Simulation summary

| Formula | Symmetry | Method | Onset of direct absorption at 1 per μm [eV] | Calculated onset above band gap [eV] | Onset of direct absorption at 10 per μm [eV] | Direct absorption at 589 nm [per μm] | Efficiency of an ideal solar cell 0.5 μm thick by direct absorption [%] |
|---|---|---|---|---|---|---|---|
| C7H5Cl2NO2 | P212121 | r2SCAN+rVV10 shifted to the HSE06 gap | 4.72 | 0.02 | 4.72 | 0.00 | 0.0 |
| Rb2CuTaSe4 | Fddd | r2SCAN+rVV10 shifted to the HSE06 gap | 3.14 | 0.22 | 3.37 | 0.00 | 3.0 |
| La3Fe4CmO12 | Pm | r2SCAN+U shifted to the HSE06 gap | 3.73 | 0.10 | 3.93 | 0.00 | 0.5 |
| Li4PtTiO6 | C2 | r2SCAN shifted to the HSE06 gap | 4.17 | 0.18 | 4.25 | 0.00 | 0.0 |
| AcSnF7 | P21 | r2SCAN shifted to the HSE06 gap | 7.81 | 0.26 | 8.51 | 0.00 | 0.0 |
| C20H14ClNO2 | P-1 | r2SCAN+rVV10 shifted to the HSE06 gap | 3.06 | 0.07 | 3.21 | 0.00 | 3.9 |
| CsTlCu2I4 | I222 | r2SCAN shifted to the HSE06 gap with spin–orbit coupling | 3.41 | 0.15 | 3.71 | 0.00 | 1.7 |
| TlHIF7 | P-1 | r2SCAN shifted to the HSE06 gap with spin–orbit coupling | 5.45 | 0.02 | 5.61 | 0.00 | 0.0 |
| CaBe(PO4)F | P21/c | r2SCAN shifted to the HSE06 gap | 8.85 | 0.71 | 9.51 | 0.00 | 0.0 |
| TlAgB2Br8 | R-3 | r2SCAN shifted to the HSE06 gap with spin–orbit coupling | 4.58 | 0.18 | 4.79 | 0.00 | 0.0 |
| YIn(AsO4)2 | I-4m2 | r2SCAN shifted to the HSE06 gap | 5.03 | 0.52 | 5.72 | 0.00 | 0.0 |
| KAlW2O8 | P-3m1 | r2SCAN shifted to the HSE06 gap | 6.36 | 0.05 | 6.51 | 0.00 | 0.0 |
| Hg3Ta2(SO4)F10 | Fdd2 | r2SCAN+rVV10 shifted to the HSE06 gap | 3.66 | 0.01 | 3.68 | 0.00 | 0.7 |
| C11H15NO2 | P21 | r2SCAN+rVV10 shifted to the HSE06 gap | 4.21 | 0.00 | 4.44 | 0.00 | 0.0 |
| Na2Cd3Si3O10 | C2/c | r2SCAN shifted to the HSE06 gap | 4.95 | 0.70 | 5.90 | 0.00 | 0.0 |
| CsUVCl6 | P312 | r2SCAN+U+rVV10 shifted to the HSE06 gap | 3.13 | 0.01 | 3.74 | 0.00 | 2.5 |
| RbGdSiSe4 | P21 | r2SCAN+rVV10 shifted to the HSE06 gap | 3.25 | 0.15 | 3.87 | 0.00 | 2.4 |
| Cd(HF)(AsF6)2 | P21/c | r2SCAN shifted to the HSE06 gap | 7.51 | 0.52 | 8.02 | 0.00 | 0.0 |
| AgZnPO4 | I-4 | r2SCAN shifted to the HSE06 gap | 4.55 | 0.77 | 6.60 | 0.00 | 0.0 |
| RbTlFe2Cl8 | C2/m | r2SCAN+U+rVV10 shifted to the HSE06 gap | 3.41 | 0.08 | 3.55 | 0.00 | 1.6 |
| V6O5F19 | P1 | r2SCAN+U+rVV10 shifted to the HSE06 gap | 4.08 | 0.56 | 4.13 | 0.00 | 0.1 |
| C10H14N4O2 | Cc | r2SCAN+rVV10 shifted to the HSE06 gap | 4.84 | 0.10 | 5.08 | 0.00 | 0.0 |
| Rb3VCl6 | C2/c | r2SCAN+U+rVV10 shifted to the HSE06 gap | 3.16 | 0.12 | 4.78 | 0.00 | 1.0 |
| CaMnO2 | R-3m | r2SCAN+U shifted to the HSE06 gap | 4.49 | 0.52 | 5.66 | 0.00 | 0.0 |